4H-carborundum, Ni interstitial, 4H, charge q = 0, n_def = 1 × 10²⁰ cm⁻³
functional: HSE06 (partly with r²SCAN force constants) + T-matrix and Boltzmann transport
remark: the same calculation in r2SCAN missed its lab check; from a small supercell, whose images affect the defect strongly
average phonon-defect relaxation rate 1/τ at 2 THz, force-constant change only: 0.067 ns⁻¹
average phonon-defect relaxation rate 1/τ at 3 THz, force-constant change only: 0.37 ns⁻¹
average phonon-defect relaxation rate 1/τ at 4 THz, force-constant change only: 1.3 ns⁻¹
average phonon-defect relaxation rate 1/τ at 6 THz, force-constant change only: 8.7 ns⁻¹
average phonon-defect relaxation rate 1/τ at 8 THz, force-constant change only: 41 ns⁻¹
average phonon-defect relaxation rate 1/τ at 12 THz, force-constant change only: 52 ns⁻¹

wurtzite zinc monoxide, Zn-site Fe, charge state +1, 5 unpaired electrons, free-carrier scattering neglected, defect concentration 1 × 10²⁰ cm⁻³
functional: r²SCAN + T-matrix and Boltzmann transport
remark: this method missed its lab check on dopants that give free carriers; the defect's scattering is probably a little low; leaves out scattering by the defect's spin or reorientation; the longest shear waves are probably too slow
average phonon-defect relaxation rate 1/τ at 0.5 THz, force-constant change only: 0.0037 ns⁻¹
average phonon-defect relaxation rate 1/τ at 1 THz, force-constant change only: 0.054 ns⁻¹